Calculated properties

PBEsol + a Boltzmann size-effect model predicts that Pd2In (space group No. 62) (monocrystalline, zero surface specularity, mean over crystallographic orientations) (remark: not checked against measurements; its bulk resistivity comes from a calculation that missed its lab check) has a 295 K resistivity of a 5 nm-thick film of 30.3 uOhm cm, a 295 K resistivity of a 10 nm-thick film of 22.6 uOhm cm, a 295 K resistivity of a 20 nm-thick film of 18.4 uOhm cm and a 295 K resistivity of a 50 nm-thick film of 15.8 uOhm cm.